Computed values

- film of Sn₃Tc on a-ZrO₂: DFT-r2SCAN (remark: a learned potential made the glass) metal work function after separation from the dielectric 4.29 eV, work of separation with slabs frozen at the interface geometry 0.419 J/m^2
- orthorhombic zinc silicate (Zn₂SiO₄) (Pbca, No. 61): HSE06 with spin-orbit coupling where it matters, at 300 K HSE06 electron DOS mass 0.38 m_0